Simulation summary

Nb3C2I (P-3m1); PBEsol; density of states within about 0.4 eV of the Fermi energy: 0.474 states/eV per atom
PdPtCd4Zn2 (Pmm2); PBEsol; density of states within about 0.4 eV of the Fermi energy: 0.353 states/eV per atom
Pd5In3 (Pbam); PBE; density of states within about 0.4 eV of the Fermi energy: 0.345 states/eV per atom
In (Im-3m), Cd substituting for In, 1 in 32; r2SCAN+SOC (remark: doubtful); density of states within about 0.4 eV of the Fermi energy: 0.492 states/eV per atom